| crystal | system | method | remark | result |
|---|---|---|---|---|
| ZnO (P63mc) with Al on 6.25% of the Zn sites (2.6×10²¹ cm⁻³) | periodic array of neutral dopants, at the undoped r2SCAN lattice, no spin-orbit coupling | HSE06 on r2SCAN geometries | not checked against measurements | Fermi level above the conduction band edge (undoped host with as many electrons in rigid bands) 1.760 eV; density of states at the Fermi level (undoped host with as many electrons in rigid bands) 3.1e+21 per eV per cm³ |
| Ga-site-doped GaN (P63mc, [Si]/([Si]+[Ga]) = 2.78%, N_Si = 1.2×10²¹ cm⁻³) | periodic array of neutral dopants, at the undoped r2SCAN lattice, no spin-orbit coupling | LAK on r2SCAN geometries | not checked against measurements | Fermi level above the conduction band edge (undoped host with as many electrons in rigid bands) 1.299 eV; density of states at the Fermi level (undoped host with as many electrons in rigid bands) 2e+21 per eV per cm³ |
| R3m phase of InGaZnO4 with silicon impurities occupying 6.25% of the zinc lattice sites (7.7×10²⁰ per cm³) | crystal with Ga and Zn in separate layers, periodic array of neutral dopants, at the undoped r2SCAN lattice, site symmetry m, no spin-orbit coupling | TASK on r2SCAN geometries | not checked against measurements | Fermi level above the conduction band edge 1.327 eV |
| R3m phase of InGaZnO4 with tin impurities occupying 4% of the indium lattice sites (4.9×10²⁰ per cm³) | crystal with Ga and Zn in separate layers, periodic array of neutral dopants, at the undoped r2SCAN lattice, no spin-orbit coupling | TASK on r2SCAN geometries | not checked against measurements | Fermi level above the conduction band edge 0.707 eV |
| InGaZnO4 (R3m) with Ge on 11.1% of the Ga sites (1.4×10²¹ cm⁻³) | crystal with Ga and Zn in separate layers, periodic array of neutral dopants, at the undoped r2SCAN lattice, no spin-orbit coupling | LAK on r2SCAN geometries | not checked against measurements | Fermi level above the conduction band edge 1.310 eV |
| InAs (F-43m) with Si replacing 1.56% of the In atoms (2.8×10²⁰ cm⁻³) | periodic array of neutral dopants, at the undoped r2SCAN+rVV10 lattice, no spin-orbit coupling | TASK on r2SCAN geometries | not checked against measurements; the sampled k-points may miss some valleys | Fermi level above the conduction band edge (undoped host with as many electrons in jellium) 1.133 eV |
| R3m phase of InGaZnO4 with silicon impurities occupying 4% of the indium lattice sites (4.9×10²⁰ per cm³) | crystal with Ga and Zn in separate layers, periodic array of neutral dopants, at the undoped r2SCAN lattice, no spin-orbit coupling | LAK on r2SCAN geometries | not checked against measurements | Fermi level above the conduction band edge 0.759 eV |
| Zn-site-doped ZnO (P63mc, [Hf]/([Hf]+[Zn]) = 6.25%, N_Hf = 2.6×10²¹ cm⁻³) | periodic array of neutral dopants, at the undoped r2SCAN lattice, no spin-orbit coupling | TASK on r2SCAN geometries | not checked against measurements | Fermi level above the conduction band edge (undoped host with as many electrons in rigid bands) 2.375 eV; density of states at the Fermi level (undoped host with as many electrons in rigid bands) 4.8e+21 per eV per cm³ |
| GaAs (F-43m) with Te replacing 3.12% of the As atoms (6.9×10²⁰ cm⁻³) | periodic array of neutral dopants, at the undoped r2SCAN lattice, no spin-orbit coupling | TASK on r2SCAN geometries | not checked against measurements; the sampled k-points may miss some valleys | Fermi level above the conduction band edge (undoped host with as many electrons in jellium) 0.654 eV |
| 3C-SiC (F-43m) with Sb on 3.12% of the Si sites (1.5×10²¹ cm⁻³) | periodic array of neutral dopants, at the undoped r2SCAN lattice, no spin-orbit coupling | TASK on r2SCAN geometries | not checked against measurements | Fermi level above the conduction band edge (undoped host with as many electrons in rigid bands) 0.688 eV; density of states at the Fermi level (undoped host with as many electrons in rigid bands) 3.7e+21 per eV per cm³ |
| crystalline InGaZnO4 (R3m) at a substitutional Zr doping level of 1.4×10²¹/cm³ (In-site fraction 11.1%) | crystal with Ga and Zn in separate layers, periodic array of neutral dopants, at the undoped r2SCAN lattice, no spin-orbit coupling | HSE06 on r2SCAN geometries | not checked against measurements | Fermi level above the conduction band edge (undoped host with as many electrons in jellium) 1.374 eV |
| Si3Ge (space group P-4m2) in which Sb replaces 0.694% of the Si atoms (2.5×10²⁰ cm⁻³) | ordered alloy, periodic array of neutral dopants, site beside 2 Si and 2 Ge, at the undoped r2SCAN lattice, site symmetry mm2, no spin-orbit coupling | TASK on r2SCAN geometries | not checked against measurements; another form is close in energy, and other methods may prefer it | Fermi level above the conduction band edge (undoped host with as many electrons in rigid bands) 0.297 eV; density of states at the Fermi level (undoped host with as many electrons in rigid bands) 2.2e+21 per eV per cm³ |
| β-Ga2O3 (C2/m) with Hf on 4.17% of the Ga sites (1.6×10²¹ cm⁻³) | periodic array of neutral dopants, site beside 6 O, at the undoped r2SCAN lattice, site symmetry m, no spin-orbit coupling | TASK on r2SCAN geometries | not checked against measurements | Fermi level above the conduction band edge (undoped host with as many electrons in jellium) 1.288 eV |
| crystalline InGaZnO4 (R3m) at a substitutional Nb doping level of 1.4×10²¹/cm³ (Ga-site fraction 11.1%) | crystal with Ga and Zn in separate layers, periodic array of neutral dopants, at the undoped r2SCAN lattice, site symmetry m, no spin-orbit coupling | LAK on r2SCAN geometries | not checked against measurements; another form is close in energy, and other methods may prefer it | Fermi level above the conduction band edge 1.235 eV |
| Ge (Fd-3m) doped with 0.463 at.% substitutional As (2.0×10²⁰ cm⁻³) | periodic array of neutral dopants, at the undoped r2SCAN lattice, no spin-orbit coupling, conduction band edge taken at L | DFT (r2SCAN) | not checked against measurements; the sampled k-points may miss some valleys | Fermi level above the conduction band edge 0.200 eV |
| P-4m2 Si3Ge doped with 1.5×10²¹ cm⁻³ Sb (4.17% of the Si sites) | ordered alloy, periodic array of neutral dopants, site beside 2 Si and 2 Ge, at the undoped r2SCAN lattice, site symmetry mm2, no spin-orbit coupling | DFT (r2SCAN) | not checked against measurements; another form is close in energy, and other methods may prefer it | Fermi level above the conduction band edge (undoped host with as many electrons in rigid bands) 0.539 eV; density of states at the Fermi level (undoped host with as many electrons in rigid bands) 7e+21 per eV per cm³ |
| ZnO (P63mc) with Lu on 2.78% of the Zn sites (1.2×10²¹ cm⁻³) | periodic array of neutral dopants, at the undoped r2SCAN lattice, no spin-orbit coupling | DFT (r2SCAN) | not checked against measurements | Fermi level above the conduction band edge 1.200 eV |
| InAs (F-43m) with Se replacing 3.7% of the As atoms (6.6×10²⁰ cm⁻³) | periodic array of neutral dopants, at the undoped r2SCAN+rVV10 lattice, no spin-orbit coupling | TASK on r2SCAN geometries | not checked against measurements; the sampled k-points may miss some valleys | Fermi level above the conduction band edge 1.296 eV |
| Si (Fd-3m) with Sb on 3.12% of the Si sites (1.5×10²¹ cm⁻³) | periodic array of neutral dopants, at the undoped r2SCAN lattice, no spin-orbit coupling | DFT (r2SCAN) | not checked against measurements | Fermi level above the conduction band edge (undoped host with as many electrons in rigid bands) 0.349 eV; density of states at the Fermi level (undoped host with as many electrons in rigid bands) 7.8e+21 per eV per cm³ |
| ZnO (P63mc) with In on 2.08% of the Zn sites (8.8×10²⁰ cm⁻³) | periodic array of neutral dopants, at the undoped r2SCAN lattice, no spin-orbit coupling | TASK on r2SCAN geometries | not checked against measurements | Fermi level above the conduction band edge (undoped host with as many electrons in rigid bands) 0.979 eV; density of states at the Fermi level (undoped host with as many electrons in rigid bands) 1.7e+21 per eV per cm³ |
| C2/m β-Ga2O3 with 8.33% Ta-for-Ga substitution (3.2×10²¹ dopants per cm³) | periodic array of neutral dopants, site beside 6 O, at the undoped r2SCAN lattice, no spin-orbit coupling | DFT (r2SCAN) | not checked against measurements; dopant states pin the Fermi level, so the carrier count is an estimate | Fermi level above the conduction band edge (undoped host with as many electrons in rigid bands) 1.568 eV; density of states at the Fermi level (undoped host with as many electrons in rigid bands) 2.8e+21 per eV per cm³ |
| SiGe (F-43m) with Bi replacing 1.56% of the Si atoms (3.7×10²⁰ cm⁻³) | ordered alloy, periodic array of neutral dopants, at the undoped r2SCAN lattice, no spin-orbit coupling | DFT (r2SCAN) | not checked against measurements | Fermi level above the conduction band edge (undoped host with as many electrons in jellium) 0.150 eV |
| N-site-doped GaN (P63mc, [O]/([O]+[N]) = 6.25%, N_O = 2.7×10²¹ cm⁻³) | periodic array of neutral dopants, at the undoped r2SCAN lattice, no spin-orbit coupling | TASK on r2SCAN geometries | not checked against measurements | Fermi level above the conduction band edge (undoped host with as many electrons in rigid bands) 1.897 eV; density of states at the Fermi level (undoped host with as many electrons in rigid bands) 3.5e+21 per eV per cm³ |
| 4H-SiC (P63mc) with As on 2.08% of the C sites (1.0×10²¹ cm⁻³) | periodic array of neutral dopants, site beside 4 Si (hexagonal), at the undoped r2SCAN lattice, site symmetry 3m, no spin-orbit coupling | HSE06 on r2SCAN geometries | not checked against measurements; another form is close in energy, and other methods may prefer it | Fermi level above the conduction band edge (undoped host with as many electrons in jellium) 0.334 eV |
| β polymorph of Ga2O3 (C2/m) with 9.5×10²⁰ silicon atoms per cm³ in place of 2.5% of its gallium atoms | periodic array of neutral dopants, site beside 4 O, at the undoped r2SCAN lattice, no spin-orbit coupling | HSE06 on r2SCAN geometries | not checked against measurements | Fermi level above the conduction band edge (undoped host with as many electrons in rigid bands) 1.044 eV; density of states at the Fermi level (undoped host with as many electrons in rigid bands) 1.7e+21 per eV per cm³ |
| 3C-SiC (space group F-43m) with 1.56% of the Si atoms replaced by Te (7.6×10²⁰ cm⁻³) | periodic array of neutral dopants, at the undoped r2SCAN lattice, no spin-orbit coupling | DFT (r2SCAN) | not checked against measurements | Fermi level above the conduction band edge 0.608 eV |
| GaAs (F-43m) with Se replacing 3.12% of the As atoms (6.9×10²⁰ cm⁻³) | periodic array of neutral dopants, at the undoped r2SCAN lattice, no spin-orbit coupling | TASK on r2SCAN geometries | not checked against measurements; the sampled k-points may miss some valleys | Fermi level above the conduction band edge (undoped host with as many electrons in jellium) 0.654 eV |
| tetragonal SnO2 (P42/mnm) doped with 5.7×10²⁰ cm⁻³ Ta (2.08% of the Sn sites) | periodic array of neutral dopants, at the undoped r2SCAN lattice, no spin-orbit coupling | TASK on r2SCAN geometries | not checked against measurements | Fermi level above the conduction band edge (undoped host with as many electrons in jellium) 0.829 eV |
| SiGe:P (F-43m, [P] = 1.5×10²¹ cm⁻³, 6.25% of the Si sublattice) | ordered alloy, periodic array of neutral dopants, at the undoped r2SCAN lattice, no spin-orbit coupling | HSE06 on r2SCAN geometries | not checked against measurements | Fermi level above the conduction band edge (undoped host with as many electrons in rigid bands) 0.370 eV; density of states at the Fermi level (undoped host with as many electrons in rigid bands) 6.8e+21 per eV per cm³ |
| Ia-3 phase of In2O3 in which chlorine substitutes for 4.17% of the oxygen atoms (1.9×10²¹ dopants per cm³) | periodic array of neutral dopants, at the undoped r2SCAN lattice, no spin-orbit coupling | LAK on r2SCAN geometries | not checked against measurements | Fermi level above the conduction band edge (undoped host with as many electrons in jellium) 1.660 eV |
| Ge (Fd-3m) doped with 0.463 at.% substitutional P (2.0×10²⁰ cm⁻³) | periodic array of neutral dopants, at the undoped r2SCAN lattice, no spin-orbit coupling, conduction band edge taken at L | TASK on r2SCAN geometries | not checked against measurements; the sampled k-points may miss some valleys | Fermi level above the conduction band edge (undoped host with as many electrons in jellium) 0.200 eV |
| 3C-SiC (space group F-43m) with 1.56% of the Si atoms replaced by Bi (7.6×10²⁰ cm⁻³) | periodic array of neutral dopants, at the undoped r2SCAN lattice, no spin-orbit coupling | TASK on r2SCAN geometries | not checked against measurements | Fermi level above the conduction band edge (undoped host with as many electrons in jellium) 0.451 eV |